DFT results

With DFT-HSE06, we obtain for O substituting for Cl in PbFCl-type CaHCl (space group P4/nmm) (1 in 16) a calculated largest eigenvalue gap in the neighborhood of the Fermi level of 2.780 eV, a calculated energy gap between occupied and unoccupied states of 2.158 eV, a net spin magnetization integrated over the cell of 1 μB and a largest single-site spin moment (m<sub>max</sub>) of 0.891 μB.
Calculations on Ga2S3 (space group I41md) with DFT-r2SCAN yield an elastic stiffness coefficient c<sub>44</sub> of 24.17 GPa, a Hill-averaged Poisson ratio of 0.235, a polycrystalline longitudinal sound velocity of 4.434 km/s, a polycrystalline shear wave velocity of 2.609 km/s and a Debye temperature from elastic wave velocities of 296.9 K.
With DFT (LDA), we obtain for a neutral Sb vacancy in In5P3Sb2 (space group C2) (30-atom cell, from the pure elements) (remark: doubtful: it includes the strain energy of another functional's geometry) an E<sub>form</sub> of 2.8 eV.
With DFT-PBEsol, we obtain for As substituting for Au in A15 V3Au (space group Pm-3n) (1 in 8) a substitution energy E<sub>sub</sub> of -1.8 eV.
Calculations on Hf<sub>5</sub>Rh<sub>4</sub>Zn(110) surface (space group No. 123) (9.3 Å thin film) with HISS yield a workfunction of 4.2 eV.
Calculations on VIr2Te3Se3 (space group Cm) with SevenNet-0 (machine-learned potential) yield a polycrystalline shear wave velocity of 1.589 km/s and a Debye temperature from elastic wave velocities of 188.2 K.
With DFT-r2SCAN, we obtain for a neutral missing Cu atom in Cu<sub>3</sub>AsS<sub>4</sub> (space group No. 215) (32-atom cell, μ<sub>i</sub> = μ<sub>i</sub>(pure element)) an E<sub>form</sub> of 0.8 eV.
With vdW-DF3-opt2, we obtain for a La-on-Sr substitution in BaSrSnO<sub>4</sub> (space group No. 63) (substituted fraction x = 1/6) (remark: doubtful: it includes the strain energy of another functional's geometry) a substitution energy E<sub>sub</sub> of -0.2 eV.
Calculations on Ti<sub>2</sub>CoCu (space group No. 99) with EAM (force field) yield a bulk elastic modulus of 119 GPa.
With DFT-PBEsol, we obtain for YPtAl(010) surface (space group No. 62) (4.4 Å thin film) a workfunction of 3.8 eV.
With DFT-PBEsol, we obtain for a Te-on-I substitution in ThPbI<sub>6</sub> (space group No. 163) (substituted fraction x = 1/24) a net spin magnetization integrated over the cell of 1 μB and a largest single-site spin moment (m<sub>max</sub>) of 0.451 μB.
With DFT-r2SCAN, we obtain for the (10-10) surface of CoGa2Al6 (space group P-62m) (5.9 Å film) an electronic density of states near the Fermi level (within about 0.2 eV) of 0.455 states/eV per atom.